r2SCAN+rVV10 predicts that the (001) face of orthorhombic MoW$_2$Si$_6$ (C222, no. 21) (d$_{slab}$ = 19.9 Å) (remark: doubtful: it includes the strain energy of another functional's geometry) has a surface formation energy of 2.36 J/m².
GGA-PBEsol gives the (101) surface of Pt2Si (I4/mmm) (9.8 Å film) a surface formation energy of 1.52 J/m².
PET-OMat-S (machine-learned potential) predicts that the (001) surface of WGe (P213) (12.5 Å film) has a surface formation energy of 1.65 J/m².
RPBE gives the (010) surface of W3Mo2 (Fmmm) (4.4 Å film) (remark: doubtful: it includes the strain energy of another functional's geometry) a surface formation energy of 2.98 J/m².